Calculated properties

MoW2O8 (Amm2), vanadium atom occupying a W lattice site (7-fold site), 1 in 6; r²SCAN+D3(BJ); energy of substitution: -0.71 eV
NaInSi2O6 clinopyroxene, Al atom occupying a Si lattice site, 1 in 8; PET-OMat-S (machine-learned potential); energy of substitution: 1.52 eV
InGa3Se4, Al atom occupying a Ga lattice site (site 3 of 3) in a sheet, 1 in 12; PET-MAD-S 1.6+D3(BJ) (machine-learned potential); energy of substitution: -0.35 eV
VIrCoGa (F-43m), Pt atom occupying a Co lattice site, 1 in 8; r2SCAN; energy of substitution: 0.27 eV
Au5Ag4In6 (Cm), Zn substituting for In (site 1 of 6), 1 in 18; HSE06; energy of substitution: 0.51 eV
BaCaO2 (Pnma), Rb atom occupying a Ba lattice site, 1 in 8; r²SCAN+D3(BJ) (remark: doubtful: it includes the strain energy of another functional's geometry); energy of substitution: 4.15 eV
rock-salt InAs, Nb atom occupying an In lattice site, 1 in 16; HSE06 (remark: doubtful: it includes the strain energy of another functional's geometry); energy of substitution: -0.54 eV
LaCuIrGe2 (I-4m2), Pd substituting for Ir, 1 in 5; r2SCAN; energy of substitution: -0.53 eV
ZnTe (F-43m), Ta atom occupying a Zn lattice site, 1 in 16; rMS-RPBEl (remark: doubtful: it includes the strain energy of another functional's geometry); energy of substitution: 3.59 eV
Ca2Al2O5 (Fmmm), Zn atom occupying an Al lattice site (4-fold site), 1 in 8; r²SCAN+D3(BJ); energy of substitution: 5.85 eV
Ga3AlP2Sb2 (Cmm2), Sn atom occupying a Ga lattice site (site 2 of 2), 1 in 12; HSE06 (remark: doubtful: it includes the strain energy of another functional's geometry); energy of substitution: 1.55 eV
La2AgCu (Pmn21), Au substituting for Ag, 1 in 8; MACE-MPA-0 (machine-learned potential) (remark: doubtful: it relaxed to a cell whose proportions differ from the given one's by over 8%); energy of substitution: -1.18 eV
CaSnO3 (R-3), Pt substituting for Sn, 1 in 8; PBEsol; energy of substitution: 3.56 eV
stannite Cu2ZnGeSe4, Sb atom occupying a Se lattice site, 1 in 16; r2SCAN (remark: doubtful); energy of substitution: 1.38 eV
Ta2GaC MAX phase (P63/mmc), Ag substituting for Ga, 1 in 8; PET-MAD-S 1.6 (machine-learned potential); energy of substitution: 1.35 eV
La8Rh5Ag (I-4), Cu atom occupying a Rh lattice site (site 2 of 2), 1 in 10; HSE06 (remark: doubtful: it includes the strain energy of another functional's geometry); energy of substitution: 1.86 eV